Task: estimate the PBEsol on HSE06 geometries result for the vacancy-H pair (V_Zn–H_i) in zincite (zinc(II) oxide) (charge +1, spin 1, about Cs symmetry, nucleus: Zn with 4 O at 1.94 to 2.01 Å, 2.01 Å from the atom with the most spin, mean of 2 alike, the lower in isotropic coupling's size of 2 such) (remark: the isotropic part lacks core polarization).
Answer: isotropic hyperfine coupling constant of ⁶⁷Zn -7.42 MHz and b(⁶⁷Zn) (hyperfine convention A∥ = a + 2b) -0.95 MHz

Task: estimate the r2SCAN on HSE06 geometries result for Mn replacing Ga in monoclinic indium gallium zinc oxide (InGaZnO4) (P2/m) (Ga and Zn ordered in rows, charge +2, spin 1, about Cs symmetry, nucleus: Zn with 4 O at 1.95 to 2.12 Å, 3.38 Å from the atom with the most spin, mean of 2 alike) (remark: the isotropic part lacks core polarization).
Answer: isotropic hyperfine coupling constant of ⁶⁷Zn 2.60 MHz and b(⁶⁷Zn) (hyperfine convention A∥ = a + 2b) -0.26 MHz